First-principles data

Formula  Symmetry  System  Method  Remark  Result
ZrNi2As2  #164  -  PET-OMat-S (machine-learned potential)  -  single-crystal elastic constant C44 19.84 GPa; VRH Poisson's ratio 0.393; polycrystalline P-wave velocity 4.907 km s⁻¹; transverse sound velocity v_t of the polycrystalline aggregate 2.063 km s⁻¹; θ_D from the mean sound velocity 273.8 K
ordered K0.5Na1.5Te  #115  -  PET-OMat-S (machine-learned potential)  -  single-crystal elastic constant C44 6.54 GPa; VRH Poisson's ratio 0.301; polycrystalline P-wave velocity 3.205 km s⁻¹; transverse sound velocity v_t of the polycrystalline aggregate 1.709 km s⁻¹; θ_D from the mean sound velocity 171.5 K
Al6N2P3As  P3m1  -  MACE-MPA-0 (machine-learned potential)  -  single-crystal elastic constant C44 36.93 GPa; VRH Poisson's ratio 0.330; Vickers hardness (empirical model) 5.838 GPa; polycrystalline P-wave velocity 7.337 km s⁻¹; transverse sound velocity v_t of the polycrystalline aggregate 3.698 km s⁻¹; θ_D from the mean sound velocity 475.4 K
InAl5P3Sb3  #156  -  DFT-PBEsol  -  single-crystal elastic constant C44 27.15 GPa; VRH Poisson's ratio 0.287; Vickers hardness (empirical model) 4.556 GPa; polycrystalline P-wave velocity 5.110 km s⁻¹; transverse sound velocity v_t of the polycrystalline aggregate 2.792 km s⁻¹; θ_D from the mean sound velocity 315.7 K
LuGe2NbO8  #82  -  PET-MAD-S 1.6+D3(BJ) (machine-learned potential)  -  single-crystal elastic constant C44 66.25 GPa; VRH Poisson's ratio 0.316; polycrystalline P-wave velocity 6.679 km s⁻¹; transverse sound velocity v_t of the polycrystalline aggregate 3.462 km s⁻¹; θ_D from the mean sound velocity 530.2 K
ordered Ga0.25Al0.75As0.25Sb0.75  #156  -  PET-OMAD-S (machine-learned potential)  -  single-crystal elastic constant C44 24.79 GPa; VRH Poisson's ratio 0.271; Vickers hardness (empirical model) 4.314 GPa; polycrystalline P-wave velocity 4.518 km s⁻¹; transverse sound velocity v_t of the polycrystalline aggregate 2.532 km s⁻¹; θ_D from the mean sound velocity 277.9 K
ZrTaPt  #129  -  PET-OMat-S (machine-learned potential)  -  single-crystal elastic constant C44 61.87 GPa; VRH Poisson's ratio 0.377; polycrystalline P-wave velocity 3.877 km s⁻¹; transverse sound velocity v_t of the polycrystalline aggregate 1.723 km s⁻¹; θ_D from the mean sound velocity 216.4 K
MgZr3  #187  -  PET-OMat-S (machine-learned potential)  -  single-crystal elastic constant C44 25.08 GPa; VRH Poisson's ratio 0.320; polycrystalline P-wave velocity 4.513 km s⁻¹; transverse sound velocity v_t of the polycrystalline aggregate 2.320 km s⁻¹; θ_D from the mean sound velocity 270.6 K
Tl2SbBi  #122  -  PET-MAD-S 1.6 (machine-learned potential)  -  single-crystal elastic constant C44 19.41 GPa; VRH Poisson's ratio 0.343; polycrystalline P-wave velocity 2.625 km s⁻¹; transverse sound velocity v_t of the polycrystalline aggregate 1.282 km s⁻¹; θ_D from the mean sound velocity 126.5 K
CaAuZn2Si  #107  -  MACE-MPA-0 (machine-learned potential)  -  single-crystal elastic constant C44 36.71 GPa; VRH Poisson's ratio 0.312; polycrystalline P-wave velocity 4.032 km s⁻¹; transverse sound velocity v_t of the polycrystalline aggregate 2.106 km s⁻¹; θ_D from the mean sound velocity 262.4 K
Rh3Hg2Sb  #164  -  SevenNet-l3i5 (machine-learned potential)  doubtful: the cell is unstable against strain in DFT  single-crystal elastic constant C44 13.30 GPa; VRH Poisson's ratio 0.453; polycrystalline P-wave velocity 3.783 km s⁻¹; transverse sound velocity v_t of the polycrystalline aggregate 1.107 km s⁻¹; θ_D from the mean sound velocity 145.0 K
Ga4P2AsSb  I-42m  -  PET-OMAD-S (machine-learned potential)  -  single-crystal elastic constant C44 50.43 GPa; VRH Poisson's ratio 0.252; Vickers hardness (empirical model) 5.934 GPa; polycrystalline P-wave velocity 4.902 km s⁻¹; transverse sound velocity v_t of the polycrystalline aggregate 2.823 km s⁻¹; θ_D from the mean sound velocity 330.0 K
Mg6ZnO7  R-3m  -  PET-OMat-S (machine-learned potential)  -  single-crystal elastic constant C44 87.25 GPa; VRH Poisson's ratio 0.229; polycrystalline P-wave velocity 8.577 km s⁻¹; transverse sound velocity v_t of the polycrystalline aggregate 5.084 km s⁻¹; θ_D from the mean sound velocity 785.4 K
BaY3Al8  P3m1  -  PET-OMat-S (machine-learned potential)  -  single-crystal elastic constant C44 50.12 GPa; VRH Poisson's ratio 0.199; polycrystalline P-wave velocity 5.743 km s⁻¹; transverse sound velocity v_t of the polycrystalline aggregate 3.519 km s⁻¹; θ_D from the mean sound velocity 414.8 K
NbIrZn  #187  -  PET-MAD-S 1.6 (machine-learned potential)  -  single-crystal elastic constant C44 22.67 GPa; VRH Poisson's ratio 0.366; polycrystalline P-wave velocity 4.632 km s⁻¹; transverse sound velocity v_t of the polycrystalline aggregate 2.131 km s⁻¹; θ_D from the mean sound velocity 288.5 K
WRuCu2  #139  -  MACE-MPA-0 (machine-learned potential)  -  single-crystal elastic constant C44 120.1 GPa; VRH Poisson's ratio 0.357; polycrystalline P-wave velocity 5.155 km s⁻¹; transverse sound velocity v_t of the polycrystalline aggregate 2.431 km s⁻¹; θ_D from the mean sound velocity 342.3 K
TeO3  R-3c  at 2 GPa  PET-OMAD-S (machine-learned potential)  -  single-crystal elastic constant C44 141.2 GPa; VRH Poisson's ratio 0.170; polycrystalline P-wave velocity 5.912 km s⁻¹; transverse sound velocity v_t of the polycrystalline aggregate 3.727 km s⁻¹; θ_D from the mean sound velocity 534.1 K
PdCu6Zn  #123  -  MACE-MPA-0 (machine-learned potential)  -  single-crystal elastic constant C44 76.20 GPa; VRH Poisson's ratio 0.344; polycrystalline P-wave velocity 4.638 km s⁻¹; transverse sound velocity v_t of the polycrystalline aggregate 2.264 km s⁻¹; θ_D from the mean sound velocity 324.4 K
AgSbF6  #148  -  SevenNet-l3i5 (machine-learned potential)  -  single-crystal elastic constant C44 7.40 GPa; VRH Poisson's ratio 0.190; polycrystalline P-wave velocity 1.624 km s⁻¹; transverse sound velocity v_t of the polycrystalline aggregate 1.005 km s⁻¹; θ_D from the mean sound velocity 125.5 K
CdInSbS  R3m  -  PET-OMAD-S (machine-learned potential)  -  single-crystal elastic constant C44 16.20 GPa; VRH Poisson's ratio 0.322; polycrystalline P-wave velocity 3.664 km s⁻¹; transverse sound velocity v_t of the polycrystalline aggregate 1.876 km s⁻¹; θ_D from the mean sound velocity 202.0 K
Cd2HgZnS4  P-4m2  -  Stillinger-Weber (force field)  -  single-crystal elastic constant C44 32.94 GPa; VRH Poisson's ratio 0.298; polycrystalline P-wave velocity 4.522 km s⁻¹; transverse sound velocity v_t of the polycrystalline aggregate 2.424 km s⁻¹; θ_D from the mean sound velocity 281.2 K
Pb6CdTe7  I4/mmm  -  MACE-MPA-0 (machine-learned potential)  -  single-crystal elastic constant C44 12.52 GPa; VRH Poisson's ratio 0.281; polycrystalline P-wave velocity 2.882 km s⁻¹; transverse sound velocity v_t of the polycrystalline aggregate 1.590 km s⁻¹; θ_D from the mean sound velocity 162.0 K
CaYPt2  #123  -  PET-MAD-S 1.6 (machine-learned potential)  -  single-crystal elastic constant C44 33.30 GPa; VRH Poisson's ratio 0.293; polycrystalline P-wave velocity 3.437 km s⁻¹; transverse sound velocity v_t of the polycrystalline aggregate 1.860 km s⁻¹; θ_D from the mean sound velocity 223.1 K
CuSiPS  #160  -  DFT-PBEsol  -  single-crystal elastic constant C44 43.71 GPa; VRH Poisson's ratio 0.297; polycrystalline P-wave velocity 6.642 km s⁻¹; transverse sound velocity v_t of the polycrystalline aggregate 3.569 km s⁻¹; θ_D from the mean sound velocity 457.6 K